Simulation summary

indium phosphide, Si on the P site, 0 charge state, S = 1/2, symmetry close to Cs / r2SCAN on HSE06 geometries (remark: sensitive to the k-mesh) / net spin on all the In atoms: 0.11 electrons / net spin on all the P atoms: 0.68 electrons / net spin on all the Si atoms: 0.21 electrons
wurtzite AlN (P63mc), Zr on Al's site, charge -1, 2 unpaired electrons, no free-carrier scattering, 1e20 defects/cm³ / r2SCAN + T-matrix and Boltzmann transport (remark: this method missed its lab check on dopants that give free carriers; the defect's scattering is probably a little low; leaves out scattering by the defect's spin or reorientation) / mean phonon-defect scattering rate (2 THz): 2.6 ns⁻¹ / mean phonon-defect scattering rate (3 THz): 27 ns⁻¹ / mean phonon-defect scattering rate (4 THz): 340 ns⁻¹ / mean phonon-defect scattering rate (6 THz): 250 ns⁻¹ / mean phonon-defect scattering rate (8 THz): 130 ns⁻¹ / mean phonon-defect scattering rate (12 THz): 150 ns⁻¹
theta-alumina (C2/m, #12), defect pair of the H interstitial and an Al-site vacancy, charge -1, spin 1/2, on the Al site with 4 O at a mean 1.77 Å, about Cs symmetry, nucleus: O with 4 Al at 1.80 to 2.02 Å, 2.61 Å from the atom with the most spin, mean of 2 alike / r2SCAN on HSE06 geometries (remark: in a test radical the isotropic part was over 25% off the all-electron value) / isotropic ¹⁷O hyperfine coupling a: -8.71 MHz / axial ¹⁷O hyperfine coupling b (A∥ = a + 2b): -6.64 MHz
a single Au adatom on bare monoclinic ZrO2(-111) / HSE06+D3(BJ)//r2SCAN+rVV10 (remark: the same calculation in r2SCAN+rVV10 missed its lab check on metal adatoms) / adsorption energy from the free atom (negative if bound): -1.143 eV
HZO (Pc, #7), defect pair of the H interstitial and Y on the Zr site, polar orthorhombic phase, Hf and Zr in alternate (001) planes, charge +1, spin 1/2, about C1 symmetry, nucleus: Hf with 7 O at 2.09 to 2.26 Å, 2.1 Å from the atom with the most spin / HSE06 (remark: a lower, rearranged state exists; the isotropic part lacks core polarization) / isotropic ¹⁷⁷Hf hyperfine coupling a: -17.9 MHz / axial ¹⁷⁷Hf hyperfine coupling b (A∥ = a + 2b): -0.56 MHz
the transition state of the gas-phase protolysis SiHCl(NH2)2 + NH3 → SiH(NH2)3 + HCl, singlet path, step 1 of 2 / ωB97X-D3(BJ) / H-Cl distance (bond that the reaction forms): 1.98 Å / H-Cl Mayer bond order (bond that the reaction forms): 0.24
near-interfacial V_O (H added) in SiO₂/Si(001), located in Si, interface 1 at a distance of 0.3 Å / HISS (remark: one site in one model; shallow levels aren't counted; its depth differs with its charge) / stable charge with the Fermi level at the VBM of Si: 1 e / stable charge with the Fermi level at the CBM of Si: -1 e
defect complex of Fe_In and H near the interface of amorphous HfO₂ on amorphous In₂O₃, 3.0 angstroms inside the In₂O₃ (amorphous) from interface 1 / r2SCAN (remark: one site in one model; includes a wider rearrangement of the stack; not checked against measurements) / binding energy (positive if bound) relative to a free H atom (charge +4 before and after): 5.35 eV / binding energy (positive if bound) relative to a free H atom (charge +3 before and after): 3.88 eV / binding energy (positive if bound) relative to a free H atom (charge +2 before and after): 4.78 eV / binding energy (positive if bound) relative to a free H atom (Fermi level at the VBM of amorphous In2O3): 4.92 eV / binding energy (positive if bound) relative to a free H atom (Fermi level at mid-gap of amorphous In2O3): 4.36 eV
c-boron nitride, interstitial B, -1 charge state, slightly distorted from C2v to Cs / HSE06 at r2SCAN's lattice / bond length B-N (at the defect): 1.319 Å
an extra Zr atom in hydrogenated amorphous silicon carbonitride (SiCN:H) with 39% H, charge +3, Fermi level at mid-gap, mean over cells' lowest sites / HSE06 on r2SCAN geometries (remark: not checked against measurements; the glass is a bond-switching model; the glass settled further in some cells) / solution energy (against a free Zr atom): -1.51 eV
bare W(110) surface, C atom (bonded to 3 H and Al, and to W of the surface) of intact adsorbed AlMe2Cl, adsorbed at an areal density of 0.88/nm² / r2SCAN ΔSCF on r2SCAN+rVV10 geometries (remark: its lab check passed, but had no case like this; at best metastable, as a reacted form is lower) / core-level C 1s binding energy (from the Fermi level, calibrated to one measured line): 283.32 eV
H interstitial in amorphous In-W-Zn-O (In:W:Zn = 3:1:2), structure 5, 155 atoms per cell, EF = EC, μ = ½E(H₂) / r2SCAN (remark: a learned potential made the glass; not checked against measurements) / formation energy at the most stable site (charge +1): -0.76 eV / formation energy at the most stable site (charge -1, counting only the hydride at -1): 0.18 eV